First-principles data

Crystal, Symmetry, Case, experimental value, Theory, Remark, Result
LaAlO3, "Imma, #74", "O_i[0], 40-atom host supercell", -, GGA-PBEsol, -, largest shift of a host atom 0.841 Å
In2PAs, R3m, "(11-20) surface, 8.6 Å film", -, PBE+D3(BJ), -, calculated smallest direct gap 0.984 eV
(11-20) CdZnNF surface, "P3m1, #156", 8.5 Å thin film, -, GGA-PBEsol, -, density of states within about 0.2 eV of the Fermi level 0.174 states/eV per atom
YScInN3, P3m1, -, -, GGA-PBE, -, lowest optical phonon at the zone centre (negative if imaginary) 98.10 cm⁻¹
(100) NbO2 surface, "C2/m, #12", 6.1 Å thin film, -, GGA-PBEsol, -, density of states within about 0.2 eV of the Fermi level 0.530 states/eV per atom
CdO, P42/mnm, "(001) surface, 7.2 Å film", "bulk CdO (phase not stated): smallest direct gap 2.28 eV (100 K, thermoreflectance)", HSEsol, -, calculated smallest direct gap 1.765 eV
Si2CGe, "R3m, #160", "Si_Ge[0], 28-site supercell, all Δμ = 0 relative to the elemental phases", -, GGA-PBEsol, doubtful: it includes the strain energy of another functional's geometry, formation energy -0.3 eV
Sc3Sb2AsSe3Te6, -, 2D sheet, -, GGA-PBE, -, calculated band gap 0.8 eV